Compound & Space group & System & Method & Remark & Ionization potential [eV] & measured \\
\hline
GaInO$_3$ (0001) & R$\bar{3}$ & d$_{slab}$ = 14.1 Å & PBEsol & - & 6.23 & - \\
Sn4Se5S3 & - & sheet & PBE0@PBE & doubtful & 7.08 & - \\
InSc$_2$YN$_4$ (100) & I4/mmm & d$_{slab}$ = 9.3 Å & PBEsol & - & 3.74 & - \\
Al$_2$YN$_3$ (110) & Cmc2$_1$ & d$_{slab}$ = 5.0 Å & rev-vdW-DF2 & - & 3.73 & - \\
Si2CGe & P3m1 & (11-20) surface, 6.8 Å film & PBE & - & 4.57 & - \\
SnSSe & P3m1 & atomically thin sheet, 2-layer-thick film & PBE+D3(BJ) & - & 6.24 & - \\
ordered SnS$_{0.5}$Se$_{0.5}$ (11$\bar{2}$0) & R$\bar{3}$m & d$_{slab}$ = 8.3 Å & optB88-vdW & - & 4.65 & - \\
GaInAsSb & R3m & (11-20) surface, 8.8 Å film & PBEsol & - & 4.68 & - \\
ordered Sn$_{0.25}$Si$_{0.25}$Ge$_{0.5}$ (11$\bar{2}$0) & R3m & 6.2 Å thick hydrogen-passivated film & PBE & - & 4.69 & - \\
ordered Sn$_{0.25}$Si$_{0.75}$ (100) & Pmma & 7.9 Å thick hydrogen-passivated film & PBEsol & - & 4.63 & - \\
aluminum arsenide & - & thin film exposing the (10$\bar{1}$0) face, approximately 14 Å thick, with Sb on the outermost As sites & PBEsol+D3 & - & 4.50 & - \\
Cs1 I2 Tl1 & P3̄m1 & (101̄0) surface plane, 18.0 Å film & HSE06@PBE & - & 6.07 & - \\
2H-SnS2 & P-3m1 & sheet, 1 layer & LDA & - & 6.93 & SnS2 (P-3m1): ionisation energy 6.54 eV \\
potassium chloride & - & thin film exposing the (001) face, approximately 12 Å thick, with Au on the outermost K sites & PBEsol & - & 6.70 & - \\
YAlO$_3$ (11$\bar{2}$0) & P3m1 & d$_{slab}$ = 6.6 Å & HSE06@PBE & - & 6.45 & - \\
ordered Cd$_{0.5}$Zn$_{0.5}$S (11$\bar{2}$0) & P3m1 & d$_{slab}$ = 3.9 Å & HSE06@PBE & - & 7.02 & - \\
Ga$_2$NAs (11$\bar{2}$0) & P3m1 & d$_{slab}$ = 7.1 Å & r2SCAN+rVV10 & - & 5.17 & - \\
tetragonal barium peroxide (001) & - & d$_{slab}$ = 13.8 Å & MS2 & - & 4.56 & - \\
SnTiSe$_4$ (110) & Imma & d$_{slab}$ = 5.2 Å & r²SCAN & - & 5.80 & - \\
ordered CdSe$_{0.5}$Te$_{0.5}$ (11$\bar{2}$0) & P3m1 & d$_{slab}$ = 11.3 Å & HSEsol & - & 6.06 & - \\
wurtzite CdTe & P63mc & (10-10) surface, 16.2 Å film & r²SCAN & - & 5.57 & CdTe (F-43m): ionisation energy 5.7 eV \\
ordered Mg$_{0.8}$Cd$_{0.2}$Se (11$\bar{2}$0) & R3m & d$_{slab}$ = 6.4 Å & PBE & - & 5.90 & - \\
silver diphosphide (001) & P2$_1$/c & d$_{slab}$ = 10.9 Å & r2SCAN+D4 & - & 5.24 & - \\
cesium chloride & - & thin film exposing the (110) face, approximately 8 Å thick, with Ag on the outermost Cs sites & LDA & - & 7.18 & - \\